First-principles data

## C4H16Cd2O15S (C2/c, #15)
r2SCAN+rVV10 results
average Bader volume of Cd: 14.3 Å^3
average Bader volume of H: 2.9 Å^3
average Bader volume of C: 6.2 Å^3
average Bader volume of O: 16.5 Å^3
average Bader volume of S: 3.5 Å^3

## Rh5La7 (C2/m, #12)
DFT (r2SCAN) results
real part ε_1 of the complex permittivity for 633 nm light: 3.0
absorptive part ε_2 of the complex permittivity for 633 nm light: 21

## Al6Ga12Mg (R-3, #148)
DFT (r2SCAN) results
elastic stiffness constant C11: 81.4 GPa
elastic stiffness constant C12: 57.8 GPa
elastic stiffness constant C13: 58.3 GPa
elastic stiffness constant C33: 83.1 GPa
elastic stiffness constant C44: 7.7 GPa
elastic stiffness constant C14: 0.7 GPa

## AlAu2AgSr (I-4m2, #119)
DFT (r2SCAN) results
average volume per atom: 22.2 Å³/atom

## Al2CoF9 (C2/m, #12)
r2SCAN+U results
electric field gradient V_zz at Co: 23.9 ×10²¹ V/m²
asymmetry parameter of the electric field gradient at Co: 0.07
magnitude of the Co quadrupole coupling constant: 243 MHz
highest zero-field quadrupole resonance frequency of the Co nuclei: 52.0 MHz
electric field gradient V_zz at Al: -0.27 ×10²¹ V/m²
asymmetry parameter of the electric field gradient at Al: 0.11

## Sc7Pt3 (P63mc)
DFT (r2SCAN) results
first-neighbor distance r(Sc–Pt): 2.69 angstrom

## TiCsSe3 (P-1, #2)
r2SCAN+rVV10 results
hole effective mass at 15° from [101]: 0.59 mₑ
hole effective mass at 10° from the b axis: 1.6 mₑ
hole effective mass at 20° from [11−1]: 6.8 mₑ

## UCeNa2S4 (P2/m, #10)
DFT (r2SCAN) results
distance to the convex hull: 0.0 meV atom⁻¹
cohesive energy of the solid: 4.85 eV per atom
crystal density: 4.68 g/cc
formation energy with SOC: -1.913 eV per atom

## InPdTi4 (P4/mmm, #123)
DFT (r2SCAN) results
bulk modulus B_0: 128 GPa

## Zn2Au2PdLa (Cmmm, #65)
DFT (r2SCAN) results
average Bader volume of La: 22.0 Å^3
average Bader volume of Pd: 20.9 Å^3
average Bader volume of Au: 21.4 Å^3
average Bader volume of Zn: 14.7 Å^3

## Ti6Mn2Sr7BaO24 (Amm2, #38)
r2SCAN+U results
distance to the convex hull: 15 meV atom⁻¹
crystal density: 5.38 g/cc

## U2KCs2Si4O14 (P2/m, #10)
r2SCAN+U results
first-neighbor distance r(Si–O): 1.61 angstrom
first-neighbor distance r(U–O): 2.01 angstrom
first-neighbor distance r(K–O): 2.88 angstrom
first-neighbor distance r(Cs–O): 3.26 angstrom

## MgNiSi (P4/nmm)
DFT (r2SCAN) results
intraband plasma frequency: 6.08 eV
square root of the mean-square Fermi velocity: 6.57 ×10⁵ m/s
interconnect figure of merit ρλ: 9.02 ×10⁻¹⁶ Ω m²
ħω_p,min: 5.56 eV
maximum Drude plasma frequency: 6.32 eV
resistivity scaling figure of merit ρλ for the best axis: 8.05 ×10⁻¹⁶ Ω m²

## BiOSe (I4/mmm, #139)
hybrid DFT (HSE06) results
calculated E_gap: 1.04 eV

## Mo3CsO8 (P-3m1, #164)
r2SCAN+U shifted to the HSE06 gap results
refractive index at 589 nm (E ⊥ c): 2.30
refractive index for 589 nm light polarised parallel to the c-axis: 2.15

## LaB2O4F (Pbca, #61)
DFT (r2SCAN) results
elastic stiffness constant C11: 124 GPa
elastic stiffness constant C12: 42.4 GPa
elastic stiffness constant C13: 30.8 GPa
elastic stiffness constant C22: 171 GPa
elastic stiffness constant C23: 84.6 GPa
elastic stiffness constant C33: 185 GPa